Simulation summary

According to rev-vdW-DF2//r2SCAN+rVV10, the etch step (*O)3Si(OCH3) + HF(g) + NH3(g) → (*O)3SiF + CH3OH(g) + NH3(g) (HF replacing OCH3, with NH3 as the proton's relay) on α-cristobalite SiO2(101) with 4.9 OCH3 per nm² (1.63 nm² cell) (remark: not checked against measurements) has a co-adsorption energy of both molecules before reaction (negative if bound) of -1.06 eV, a reaction energy (from the separated reactants to the separated products) of -0.23 eV, a reaction energy (from the separated reactants to the adsorbed products, before desorption) of -1.01 eV and a desorption energy of both gaseous products of 0.78 eV.
According to RPBE//r2SCAN+rVV10, the etch step (*N)2(*NH)Si(CH3) + HF(g) + H2O(g) → (*N)2(*NH)SiF + CH4(g) + H2O(g) (HF replacing CH3, with H2O as the proton's relay) on (0001) surface of β-Si₃N₄ terminated by NH₂ (6.0 nm⁻²) and NH (6.0 nm⁻²) (1.50 nm² cell) (remark: not checked against measurements; a proton is already shared or passed in the adsorbed state) has a co-adsorption energy of both molecules before reaction (negative if bound) of -0.64 eV.
At the r2SCAN+rVV10 level, the etch step (*C)Si(OH)3 + H2O(g) + H2O(g) → *CH + H2O(g) + Si(OH)4(g) (H2O breaking the last Si-C back bond, with a second H2O as the proton's relay; once the site has reacted with 2 H2O) on 4H-SiC(0001), with one H on each top Si atom (0.98 nm² cell) (remark: not checked against measurements; on the hexagonally stacked one of this polytype's two terraces) shows a co-adsorption energy of both molecules before reaction (negative if bound) of -1.17 eV.
At the HSE06-D3(BJ)//r2SCAN+rVV10 level, the etch step *Ga + *AsH + HF(g) + H2O(g) → *Ga-F + *AsH-H + H2O(g) (HF splitting its H-F bond over Ga and AsH, with H2O as the proton's relay) on GaAs(100)-(2×2), ending in As dimers with one H each (1.28 nm² cell) (remark: not checked against measurements) shows a co-adsorption energy of both molecules before reaction (negative if bound) of -0.88 eV, a reaction energy (from the separated reactants to the separated products) of 0.08 eV, a reaction energy (from the separated reactants to the adsorbed products, before desorption) of -0.15 eV and a desorption energy of the gaseous product of 0.23 eV.
According to r2SCAN+rVV10, the etch step *Sn + *OH + HF(g) + HF(g) → *Sn-F + HF(g) + H2O(g) (HF turning OH into H2O, with a second HF as the proton's relay) on hydroxylated rutile SnO2(110), with 4.7 terminal OH and 4.7 bridging OH per nm² (1.29 nm² cell) (remark: not checked against measurements; sensitive to the slab's thickness) has a co-adsorption energy of both molecules before reaction (negative if bound) of -1.28 eV, a reaction energy (from the separated reactants to the separated products) of -0.22 eV, a reaction energy (from the separated reactants to the adsorbed products, before desorption) of -1.50 eV and a desorption energy of both gaseous products of 1.29 eV.
At the RPBE//r2SCAN+rVV10 level, the etch step (*Si)(*SiH)2SiF + HF(g) + NH3(g) → (*SiH)2SiF2 + *SiH + NH3(g) (HF breaking the Si-Si back bond, with NH3 as the proton's relay) on Si(110), with one H on each top Si atom (1.25 nm² cell) (remark: not checked against measurements) shows a co-adsorption energy of both molecules before reaction (negative if bound) of -0.52 eV, a reaction energy (from the separated reactants to the separated products) of -0.65 eV, a reaction energy (from the separated reactants to the adsorbed products, before desorption) of -0.63 eV and a desorption energy of the gaseous product of -0.02 eV.
According to rev-vdW-DF2//r2SCAN+rVV10, the etch step (*Ge)2(*GeH)Ge(SH) + HF(g) + HF(g) → (*Ge)2GeF(SH) + *GeH2 + HF(g) (HF breaking the Ge-Ge dimer bond, with a second HF as the proton's relay) on Ge(100)-(2×1) with mixed SH/H termination, one SH and one H on every dimer, all SH on a common side of the row (at a site where one Ge atom starts bonded to S at 2.26, Ge at 2.45, Ge at 2.46, Ge at 2.50 Å, 1.28 nm² cell) (remark: not checked against measurements) has a co-adsorption energy of both molecules before reaction (negative if bound) of -0.90 eV, a reaction energy (from the separated reactants to the separated products) of -0.23 eV, a reaction energy (from the separated reactants to the adsorbed products, before desorption) of -0.70 eV and a desorption energy of the gaseous product of 0.47 eV.
According to RPBE//r2SCAN+rVV10, the etch step (*N)(*O)2Si(NH2) + HF(g) + HF(g) → (*N)(*O)SiF(NH2) + *OH + HF(g) (HF breaking the Si-O back bond, with a second HF as the proton's relay) on amorphous Si2N2O with 1.7 NH2, 3.4 OH and 3.4 NH per nm² (at the Si that starts bonded to O at 1.63, O at 1.64, N at 1.71 and N at 1.72 Å, whose 1.63 Å bond breaks, 1.18 nm² cell) (remark: not checked against measurements; one patch of a glass that a learned potential made; one site of one small amorphous model; the surface is metastable, as it has a lower form) has a co-adsorption energy of both molecules before reaction (negative if bound) of -1.01 eV and a reaction energy (from the separated reactants to the separated products, at the best site found) of -0.09 eV.
According to RPBE//r2SCAN+rVV10, the etch step (*Ge)2(*GeH)Si(OH) + HF(g) + H2O(g) → (*Ge)2SiF(OH) + *GeH2 + H2O(g) (HF breaking the Si-Ge dimer bond, with H2O as the proton's relay) on OH/H-terminated Si₀.₅Ge₀.₅(100) (OH on Si and H on Ge in each dimer, alternating sides of the row) (at the Si that starts bonded to O at 1.66, Ge at 2.39, Ge at 2.39 and Ge at 2.46 Å, whose 2.46 Å bond breaks, 1.22 nm² cell) (remark: not checked against measurements; one random arrangement of the alloy) has a co-adsorption energy of both molecules before reaction (negative if bound) of -0.64 eV, a reaction energy (from the separated reactants to the separated products) of -0.79 eV, a reaction energy (from the separated reactants to the separated products, at the best site found) of -0.85 eV, a reaction energy (from the separated reactants to the adsorbed products, before desorption) of -0.83 eV and a desorption energy of the gaseous product of 0.04 eV.
At the rev-vdW-DF2//r2SCAN+rVV10 level, the etch step *Al + *OH + HF(g) + NH3(g) → *Al-F + H2O(g) + NH3(g) (HF turning OH into H2O, with NH3 as the proton's relay) on AlN(10-10), with one OH on each top Al and one H on each top N (0.93 nm² cell) (remark: not checked against measurements; the surface is metastable, as it has a lower form) shows a co-adsorption energy of both molecules before reaction (negative if bound) of -1.25 eV, a reaction energy (from the separated reactants to the separated products) of -0.40 eV, a reaction energy (from the separated reactants to the adsorbed products, before desorption) of -1.43 eV and a desorption energy of both gaseous products of 1.03 eV.
At the r2SCAN+rVV10 level, the etch step *Ga + *NH + HF(g) + H2O(g) → *Ga-F + *NH-H + H2O(g) (HF splitting its H-F bond over Ga and NH, with H2O as the proton's relay) on GaN(101̄0) facet whose top Ga atoms each carry one OH and whose top N atoms each carry one H (0.99 nm² cell) (remark: not checked against measurements) shows a co-adsorption energy of both molecules before reaction (negative if bound) of -1.39 eV.